Simulation summary

intermetallic Cr₈Co (space group #139); r2SCAN meta-GGA; magnetic moment: 0.4 μB per atom